## HfZrSi4C6 (space group Cm), -1% biaxial strain in the (001) plane
DFT-HSE06 results
maximum first-shell Hf–neighbour separation r_max: 2.184 Å
relative change in the (001) interplanar spacing: 1.122 %

## HfRhPb (space group Pnma), [100] axis strained uniaxially by +0.75%
DFT-r2SCAN results
maximum first-shell Hf–neighbour separation r_max: 3.560 Å
mean transverse strain ε_trans: -0.199 %

## ordered HfS1.5Te0.5 (space group C2/m), [010] axis strained uniaxially by +2%
r²SCAN+D3(BJ) results
maximum first-shell Hf–neighbour separation r_max: 2.564 Å
mean transverse strain ε_trans: -0.404 %

## orthorhombic-I HfO2 (space group Pbca), -1% uniaxial strain along [100]
DFT-r2SCAN results
maximum first-shell Hf–neighbour separation r_max: 2.198 Å
mean transverse strain ε_trans: 0.229 %

## ordered Hf0.5Ti0.5Au (space group C2/m), [100] axis strained uniaxially by +3.6%
DFT-r2SCAN results
maximum first-shell Hf–neighbour separation r_max: 3.848 Å
mean transverse strain ε_trans: -1.062 %

## ordered Hf0.5Ti0.5MoSi2 (space group Pmm2), P = 6 GPa
DFT-r2SCAN results
maximum first-shell Hf–neighbour separation r_max: 3.141 Å
dilatation ΔV/V: -3.458 %

## CeCuHf2N4 (space group Cmcm)
DFT-PBEsol results
maximum first-shell Hf–neighbour separation r_max: 2.336 Å

## Hf2NbVO8F2 (space group Cm), at 2 GPa
DFT-r2SCAN results
remark: doubtful: a label or description may not fit the structure that was computed
maximum first-shell Hf–neighbour separation r_max: 2.293 Å

## Hf2TiVO8 (space group Pmm2), P = 1.5 GPa
DFT-r2SCAN results
maximum first-shell Hf–neighbour separation r_max: 2.186 Å
dilatation ΔV/V: -0.818 %

## Ti2HfS4Se2 (space group Cm), P = 2 GPa
r²SCAN+D3(BJ) results
maximum first-shell Hf–neighbour separation r_max: 2.637 Å
dilatation ΔV/V: -4.767 %

## Hf3ZrPd4Ge4 (space group Pm), -0.5% biaxial strain in the (001) plane
DFT-r2SCAN results
maximum first-shell Hf–neighbour separation r_max: 3.486 Å
relative change in the (001) interplanar spacing: 0.386 %

## ordered Hf3Al0.5Ga0.5N (space group Amm2), [001] axis strained uniaxially by +1.6%
DFT-r2SCAN results
maximum first-shell Hf–neighbour separation r_max: 2.257 Å
mean transverse strain ε_trans: -0.424 %

## HfZr2Ni4Ge4 (space group Immm), [100] axis strained uniaxially by +1%
DFT-r2SCAN results
maximum first-shell Hf–neighbour separation r_max: 2.758 Å
mean transverse strain ε_trans: -0.282 %

## HfPtGe (space group Pnma), +1% biaxial strain in the (010) plane
DFT-r2SCAN results
maximum first-shell Hf–neighbour separation r_max: 3.511 Å
relative change in the (010) interplanar spacing: -0.987 %

## Hf2CoSi2 (space group C2/m), -1.5% biaxial strain in the (001) plane
DFT-r2SCAN results
maximum first-shell Hf–neighbour separation r_max: 3.521 Å
relative change in the (001) interplanar spacing: 0.975 %

## ordered Hf0.75Ti0.25TaSi (space group Amm2), [010] axis strained uniaxially by -1%
DFT-r2SCAN results
maximum first-shell Hf–neighbour separation r_max: 2.767 Å
mean transverse strain ε_trans: 0.138 %